Formula, Case, Theory, Remark, Free-surface segregation energy from a substitutional site in bulk Al (negative if bound) (solute left where the cleavage finds it) [eV]
Ni at the Σ3 (112)[1-10] symmetric tilt grain boundary in fcc Al, one solute atom per 0.78 nm², r2SCAN, not checked against measurements; may depend on the cell's size, 0.38